Calculated properties

Calculations on an O atom (of a hydroxyl; neighbours Ga at 1.92 Å (which has 4 O), Zn at 2.01 Å (4 O), Zn at 2.18 Å (4 O); H at 0.985 Å; 0.98 Å from the defect) at interstitial H (charge +1; as a hydroxyl; nearest metals Ga at 2.4 Å, Zn at 2.5 Å, Ga at 2.7 Å, Ga at 2.8 Å and Zn at 2.8 Å) in amorphous Ga-Zn oxide (Ga:Zn = 2:1) with r²SCAN with a full core hole (remark: such values missed their lab check; a learned potential made the glass) yield an O K-edge onset energy relative to that of the same atom in the defect-free cell of 2.47 eV and a change in oxygen K-edge X-ray absorption centroid energy from that of the same atom without the defect of 0.92 eV.